Calculated properties

## Ti5Mg3 [Cmmm]
DFT (LDA) results
density of states within about 0.2 eV of the Fermi energy: 1.549 states/eV per atom

## HfSe2 [R-3m]
HSE06+D3(BJ) results
calculated bandgap energy: 1.0 eV
experiment: HfSe2 (1T): band gap = 1.1 eV (indirect)

## TaRuCoCu [Pmmm]
DFT-r2SCAN results
net magnetic moment μ: 0.2 μB per atom

## Nb2Se [P4/nmm], -1% equibiaxial strain in (001)
rev-vdW-DF2 results
density of states within about 0.2 eV of the Fermi energy: 0.696 states/eV per atom

## AlSCl [R3m], ε_[11-20] = -0.8%, uniaxial
HSE06+BSE results
median optical transition energy: 7.742 eV

## Ca3FeNb2O9 [P-3m1], at 3 GPa
SevenNet-0 (machine-learned potential) results
mean atomic volume: 13 Å³/atom

## CoLi7 [Fm-3m]
HSE12 results
remark: not the ground state
net magnetic moment μ: 0.2 μB per atom

## La2LuNiAl3Ge2 [Amm2], ε_[010] = +2%, uniaxial
PBEsol+DMFT results
long-time d-shell moment in the paramagnet (maximum over sites): 0.078 Bohr magnetons
largest unscreened (instantaneous) d-shell local moment: 1.009 Bohr magnetons
mass enhancement m*/m: 1.069